DFT results

Q: What does Boltzmann equation in r2SCAN give for tetragonal Mg2VO3 [#139] (temperature: 300)?
A: The mean width of the phonons, as a share of their frequency, at 300 K by the Boltzmann equation in r2SCAN is 0.81 % and the share of the lattice thermal conductivity that is tunnelling between modes at 300 K by the Boltzmann equation in r2SCAN is 1.21 %.

Q: What does DD-RSH-CAM with spin-orbit coupling give for tetragonal CaCdZn2S4 [#121]?
A: The calculated band gap is 3.82 eV.

Task: estimate the HSE result for rhombohedral HgGa4As4Se [#160].
Answer: calculated least direct gap 0.87 eV, density 5.93 g/cm³ and energy above competing phases 7 meV/atom

Task: estimate the r2SCAN, with independent particles result for orthorhombic Mg3Pd4Au [#47].
Answer: film's extinction coefficient k at 365 nm 2.33 and film's refractive index n at 365 nm 1.52

Q: What does r²SCAN give for orthorhombic Sr5TaN5 [#57]?
A: The formation energy is -1.13 eV/atom.

Q: What does r2SCAN+DMFT at 600 K with a fixed double counting give for CrB-type YCo [#63]?
A: The daylight transmittance of a metal's 10 nm film by DMFT is 23 %, the paramagnet's gap in DMFT's optics is 0.0 eV, the weight of the conductivity under 0.5 eV by DMFT, as a share of the bands' is 102 %, the absorption coefficient at 5000 nm by DMFT is 20.7 per μm, the reflectance at 5000 nm by DMFT is 78 % and the solar absorptance of a flat surface by DMFT is 39.3 %.

Task: estimate the the bands' velocities (r2SCAN, with PBEsol's spin-orbit correction) result for V3W5 [P4/mmm].
Answer: plasma energy in r2SCAN, with any correction for spin-orbit coupling 6.31 eV

Task: estimate the HSE06 with spin-orbit coupling where it matters, at 300 K result for orthorhombic ZnAlPSe [#25].
Answer: density-of-states mass of the holes in HSE06 0.95 mₑ

Task: estimate the r2SCAN+rVV10 result for PbGe3Te4 [R3m].
Answer: lattice thermal conductivity along a at 300 K by the Boltzmann equation in r2SCAN 1.59 W/(m K), lattice thermal conductivity along b at 300 K by the Boltzmann equation in r2SCAN 1.59 W/(m K), lattice thermal conductivity along c at 300 K by the Boltzmann equation in r2SCAN 1.40 W/(m K), free path beyond which half of the heat is carried at 300 K by the Boltzmann equation in r2SCAN 9.4 nm, mean lattice thermal conductivity with one isotope of each element at 300 K by the Boltzmann equation in r2SCAN 1.54 W/(m K) and share of the heat-carrying phonons' scattering that is by four-phonon collisions at 300 K by the Boltzmann equation in r2SCAN 15.8 %

Task: estimate the r²SCAN result for orthorhombic Sc6Co5(001) surface [#71].
Answer: work function 3.33 eV

Q: What does r2SCAN with independent particles and G0W0's gap, at 589 nm give for orthorhombic Tl3F5 [#62] (gap: G0W0, wavelength: 589, thickness: 500)?
A: The refractive index at 589 nm, if that lies below the direct gap is 1.816 and the birefringence at 589 nm, if that lies below the direct gap is 0.011.

Task: estimate the G0W0 with spin-orbit coupling result for wurtzite cadmium selenide.
Answer: calculated band gap 1.71 eV
As measured, it has a band gap of 1.7 eV (hexagonal).